DFT results

N-substituted 2H-MoSe<sub>2</sub> (P63/mmc, 2.08% of Se replaced, N_N = 6.7×10²⁰ cm⁻³), ordered uncharged dopants in a bulk layered crystal, r2SCAN+rVV10-optimized lattice of the undoped material, spin-orbit effects ignored
functional: TASK on r2SCAN+rVV10 geometries
remark: not checked against measurements; its carriers are neither clearly free nor bound; the valence band edge is ill-defined
calculated centre of gravity of the minority-spin impurity band in the band gap above the top of the valence band: 0.12 eV
calculated E<sub>min</sub> − E<sub>V</sub> for the minority-spin impurity band in the band gap: 0.02 eV
calculated minority-spin in-gap impurity band maximum above the valence band edge: 0.27 eV
electron filling of the in-gap impurity band (minority spin): 20 %
N character of the minority-spin in-gap impurity band: 12 %
percentage of the dopant-induced minority-spin band in the gap residing on the atoms next to nitrogen: 17 %